Computed values

[MS2] marcasite FeS2 [Pnnm]: theoretical band gap = 1.68 eV
[HSE06@PBE] Ca2F6Sr [I4/mmm], ε_[100] = +3%, uniaxial: theoretical band gap = 9.16 eV
[HSE] NaCl-type silver chloride: theoretical band gap = 2.40 eV; vs lab value: band gap 3.25 eV (0 K, indirect)
[GW (G₀W₀@PBE)] F2HLi [R-3m]: theoretical band gap = 12.45 eV
[LDA] Ge2SiSn [P3m1], ε_[11-20] = +1.5%, uniaxial: theoretical band gap = 0.00 eV
[PBE+D3(BJ)] AuCuSn2 [Pnnm], (100)-plane biaxial strain: +3%, cell clamped out of plane: theoretical band gap = 0.00 eV
[GGA-PBEsol] CdMgSe4Zn2 [P-42m]: theoretical band gap = 1.12 eV
[GGA-PBEsol] hexagonal gallium nitride: theoretical band gap = 1.88 eV; vs lab value: band gap 3.39 eV (wurtzite, 298 K)